Simulation summary

Q: What does r2SCAN+rVV10 give for a BaTiO₃–BaSnO₃ perovskite superlattice with (001) orientation (1:1 cation layers per repeat, no external stress) (remark: not checked against measurements)?
A: The total energy relative to the perovskite end members (0.5 BaTiO₃ + 0.5 BaSnO₃) is -1.3 meV per formula unit.